DFT results

r2SCAN on HSE06 geometries run on diamond cubic elemental silicon (Fd-3m, no. 227), Zn(Si)–v(Si) center, charge -1, spin 1/2, about Cs symmetry, nucleus: Si with 3 Si at 2.36 to 2.39 Å and 1 Zn at 2.78 Å, with the most spin finished: local spin population from Voronoi analysis = 0.196 electrons
r2SCAN on HSE06 geometries run on 4H-carborundum, Fe(i) center, 4H polytype, charge -1, spin 1/2, about C1 symmetry, nucleus: Si with 4 C at 1.88 to 2.03 Å and 1 Fe at 2.19 Å, 2.19 Å from the atom with the most spin finished: local spin population from Voronoi analysis = 0.007 electrons